Computed values

DFT (r2SCAN) gives Ga2In3Ba3 (#194) (remark: metallic, and in good metals electrons carry most of the heat) a Pugh's ratio B/G of 1.81, a longitudinal elastic wave velocity (v_l) of 3.22 km/s, a shear wave velocity of 1.82 km/s, a mean acoustic wave velocity of 2.02 km/s, a Debye temperature θ_D of 191 K and a minimum lattice thermal conductivity κ_min of 0.38 W/(m·K).
DFT (r2SCAN) gives BiCsF6 (#148) a slope of E_g versus pressure of -31.1 meV/GPa, a calculated V(dE_g/dV) of 0.45 eV, a calculated logarithmic volume derivative of the minimum direct bandgap of -0.98 eV and a bulk modulus B of 14.4 GPa.
DFT (r2SCAN) predicts that Rh2CoY6 (#14) has a (ρλ)_max (worst transport axis) of 39.5 ×10⁻¹⁶ Ω m².
r2SCAN+rVV10 gives Tl2TcBr5Cl (I4mm) a maximum spin moment within an atomic sphere of 2.04 Bohr magnetons.
r2SCAN shifted to the HSE06 gap gives ULi6S6 (#166) a calculated optical absorption onset relative to E_g of 0.36 eV, a direct absorption onset at α = 10 μm⁻¹ of 2.96 eV, an α_dir(589 nm) of 0.00 per μm and a maximum theoretical PV efficiency for a 0.5-micrometer-thick absorber (direct absorption only) of 10.9 %.
DFT (r2SCAN) predicts that Ti2MoB2 (P4/mbm) has a ⟨V_Bader⟩(Ti) of 8.9 Å3, a ⟨V_Bader⟩(Mo) of 16.6 Å3 and a ⟨V_Bader⟩(B) of 11.4 Å3.
r2SCAN+rVV10 gives AgAuGa2Te4 (I-4) a DOS effective mass m_d* of the conduction band of 0.042 m0, an effective density of states in the conduction band at 300 K of 2.2e+17 cm⁻³, a gap to the next-higher conduction band of 1.54 eV, an effective hole mass of 0.31 m0, a density of states effective mass of holes of 0.37 m0 and an effective DOS N_v (T = 300 K) of 5.6e+18 cm⁻³.
r2SCAN+rVV10 gives BiYO2Br2 (#99) an Y 4d electron count per atom (filled states) of 1.2, a band center ε_4d − E_VBM of occupied Y states of -2.83 eV, a Bi 6s electron count per atom (filled states) of 1.8, a band center ε_6s − E_VBM of occupied Bi states of -8.16 eV, a Bi 6p electron count per atom (filled states) of 1.4 and a band center ε_6p − E_VBM of occupied Bi states of -3.48 eV.
DFT (r2SCAN) gives InNa5O4 (#61) a m_h* (∥ c) of 38 m0, a hole mass along the a-axis of 39 m0 and a b-axis hole effective mass of 40 m0.
DFT (r2SCAN) predicts that Al3U2C4 (#194) has a mean Bader charge on uranium atoms of 1.67 e, a mean Bader charge on aluminum atoms of 2.33 e and a mean Bader charge on carbon atoms of -2.58 e.
DFT (r2SCAN) predicts that K2BaS2O8 (#166) has a distance to the convex hull of 0.0 meV/atom, an E_coh of 4.73 eV per atom and a density ρ of 3.56 g cm⁻³.
DFT (r2SCAN) gives RhMn3Sc2 (#194) a V/N of 17 Å^3/atom.
DFT (r2SCAN) gives ZrSc3B8 (#191) a B_0 of 207 GPa.
hybrid DFT (HSE06) gives Ba2SrSb2 (P-3m1) a calculated VBM–CBM gap of 0.7 eV.
r2SCAN+rVV10 predicts that PuLiNaBr6 (#163) has a V/N of 30 Å^3/atom.
r2SCAN+rVV10 predicts that Pu2BiNa3Te6 (#12) has a V_zz at the Bi nucleus of -8.56 ×10²¹ V/m², an EFG asymmetry parameter η at the Bi site of 0.23, a magnitude of e²qQ/h at the Bi site of 87.4 MHz and a highest Bi NQR frequency of 14.5 MHz.